Q: What does PBEsol give for the (11-20) surface plane of CaCuP (P63/mmc, #194) (6.0 Å film)?
A: The conduction band minimum below the vacuum level is 3.65 eV.